{"formula": "Y5Bi4Se", "sg": "I4/m, no. 87", "xc": "PBEsol", "average volume per atom [A^3/atom]": 29}
{"formula": "Ru2Ir9Co", "sg": "P4/mmm, no. 123", "case": "Rh dopant on a Co site, 1 of 4 replaced", "xc": "PBEsol", "substitution energy E_sub [eV]": -0.2}
{"formula": "IrCu7", "sg": "Fm-3m", "case": "neutral Cu-on-Ir antisite, 32-atom cell", "xc": "SOGGA", "electronic density of states near the Fermi level (within about 0.4 eV) [states/eV per atom]": 0.444}
{"formula": "VCr5", "sg": "Cmmm, no. 65", "case": "(010) surface, d_slab = 12.0 Å", "xc": "r2SCAN", "average distance from each atom to its closest neighbor [Å]": 2.427, "geometric slab thickness excluding atomic radii [Å]": 10.07, "shortest interatomic distance [Å]": 2.388}
{"formula": "inverse Heusler Mn2CoSb", "case": "neutral Sb vacancy, 32-atom host supercell", "xc": "r2SCAN", "remark": "doubtful: the run may have ended in a false, metastable or unconverged electronic or spin state", "electronic density of states near the Fermi level (within about 0.4 eV) [states/eV per atom]": 0.532, "spin polarization near the Fermi level [%]": -25.11, "net magnetic moment of the simulation cell (spin only) [Bohr magnetons]": 69.14, "maximum local spin moment [Bohr magnetons]": 3.956}
{"formula": "Ba2AgSi", "sg": "R3m, no. 160", "case": "(11-20) surface, d_slab = 9.1 Å", "xc": "PBEsol", "surface energy [J m-2]": 0.6}
{"formula": "ordered Mg0.5Cd0.5S0.75Te0.25", "sg": "R3m, no. 160", "xc": "DD-r2SCANH", "theoretical largest gap near EF [eV]": 2.034, "theoretical highest occupied to lowest unoccupied eigenvalue gap [eV]": 2.034}
{"formula": "Ga4Al2AsSb5", "sg": "C2, no. 5", "case": "(100) surface, d_slab = 12.8 Å", "xc": "HSE06", "surface energy [J m-2]": 0.6}
{"formula": "NbOI3", "sg": "C2, no. 5", "case": "Mo dopant on a Nb site, 1 of 6 replaced", "xc": "PBEsol", "remark": "doubtful: it includes the strain energy of another functional's geometry", "substitution energy E_sub [eV]": 2.1}
{"formula": "Ta3O7F", "sg": "Cmmm", "case": "(010) surface, 5.3 Å film", "xc": "SevenNet-l3i5+D3(BJ) (machine-learned potential)", "surface energy [J m-2]": 1.6}
{"formula": "Sc6BSe5", "sg": "C2/m, no. 12", "case": "neutral Se vacancy (site 1 of 3), 36-atom host supercell", "xc": "r2SCAN", "electronic density of states near the Fermi level (within about 0.4 eV) [states/eV per atom]": 0.452}
{"formula": "Tl2Pb2Se3", "sg": "P-1", "case": "Hg substituting for Tl, 1 in 8", "xc": "optB88-vdW", "theoretical highest occupied to lowest unoccupied eigenvalue gap [eV]": 0.000}
{"formula": "YNi4Ga2Al", "sg": "R-3m, no. 166", "case": "(10-10) surface, d_slab = 3.5 Å", "xc": "HSE06", "theoretical energy band gap [eV]": 0.0}
{"formula": "ZnMoO4", "sg": "C2/m, no. 12", "case": "neutral Mo vacancy (site 2 of 2), 24-atom cell, chemical potentials of the pure elements", "xc": "MS-B86bl", "remark": "doubtful: it includes the strain energy of another functional's geometry", "defect formation energy [eV]": 10.0}
{"formula": "La2BiS", "sg": "R-3m, no. 166", "xc": "r2SCAN+SOC", "electronic density of states near the Fermi level (within about 0.2 eV) [states/eV per atom]": 0.495, "average vF [10⁵ m/s]": 4.545}
{"formula": "V4WIr5", "sg": "P4/mmm, no. 123", "case": "(110) surface, d_slab = 5.8 Å", "xc": "PBEsol", "surface energy [J m-2]": 3.5}
{"formula": "TaVGe", "sg": "P4/nmm", "case": "neutral Ge-on-V antisite, 24-atom cell", "xc": "WC", "electronic density of states near the Fermi level (within about 0.4 eV) [states/eV per atom]": 0.576}
{"formula": "BaMg2Bi2", "sg": "I4/mmm, no. 139", "case": "(101) surface, d_slab = 8.8 Å", "xc": "PBEsol", "ionisation energy [eV]": 4.3}
{"formula": "Pd3In2As", "sg": "Cmc21", "case": "(100) surface, 5.8 Å film", "xc": "HSE06", "remark": "doubtful: the cells may differ in a second way, such as a distortion that only some of them made, so their differences needn't come from the stated change", "vacuum work function [eV]": 4.4}
{"formula": "Ba3MnN3", "sg": "P63/m", "case": "(0001) surface, 10.9 Å film", "xc": "optPBE-vdW", "vacuum work function [eV]": 2.6}
{"formula": "Cs2UBr6", "sg": "Fm-3m, no. 225", "case": "Ta dopant on a U site, 1 of 4 replaced", "xc": "GAM", "net magnetic moment of the simulation cell (spin only) [Bohr magnetons]": 7, "maximum local spin moment [Bohr magnetons]": 2.327}
{"formula": "ScNi", "sg": "Pm-3m, no. 221", "case": "(110) surface, d_slab = 8.8 Å", "xc": "HSE06", "vacuum work function [eV]": 3.5}
{"formula": "RbY2TlS4", "sg": "P-6m2, no. 187", "case": "(11-20) surface, d_slab = 10.0 Å", "xc": "HSE06", "theoretical lowest direct bandgap [eV]": 3.021}
{"formula": "SrCu2As2", "sg": "P4/nmm", "case": "(100) surface, 4.2 Å film", "xc": "PBEsol", "vacuum work function [eV]": 3.8}
{"formula": "SrMnNiGe2", "sg": "I-4m2, no. 119", "case": "(100) surface, d_slab = 4.1 Å", "xc": "PBEsol", "magnetization M [Bohr magnetons per atom]": 0.7}
{"formula": "wadsleyite (Mg2SiO4)", "sg": "Imma, no. 74", "case": "As dopant on a Si site, 1 of 4 replaced", "xc": "WC", "remark": "doubtful: it includes the strain energy of another functional's geometry", "substitution energy E_sub [eV]": 6.5}
{"formula": "ordered Mg0.25Cd0.75Se0.25Te0.75", "sg": "Amm2, no. 38", "case": "S dopant on a Se site, 1 of 4 replaced", "xc": "PBEsol", "substitution energy E_sub [eV]": 0.0}
{"formula": "Pd8BiP3", "sg": "Cm, no. 8", "xc": "PET-MAD-S 1.6 (machine-learned potential)", "G_Hill [GPa]": 19.45, "Young's modulus (Voigt–Reuss–Hill average) [GPa]": 55.07, "frequency of the highest optical mode at Γ in the computed cell [1/cm]": 360.1, "Poisson's ratio (Voigt–Reuss–Hill average)": 0.416, "polycrystalline longitudinal elastic wave velocity vl [km s⁻¹]": 3.684, "S-wave velocity of the polycrystalline material [km s⁻¹]": 1.400}
{"formula": "Rb2PdF3Cl", "sg": "Amm2", "case": "(110) surface, 8.9 Å film", "xc": "vdW-DF3-opt1", "electron affinity (EA) [eV]": 3.4}
{"formula": "NiGeO3", "sg": "R-3, no. 148", "xc": "vdW-DF-cx", "maximum local spin moment [Bohr magnetons]": 1.569}
{"formula": "AlPS4", "sg": "C2/m", "case": "sheet, 2 layers", "xc": "r2SCAN+D4", "theoretical lowest direct bandgap [eV]": 2.655}
{"formula": "Mn2Co3Ge", "sg": "P-3m1", "xc": "HSE06", "remark": "doubtful: it includes the strain energy of another functional's geometry", "formation energy from the elements [eV atom⁻¹]": -0.1}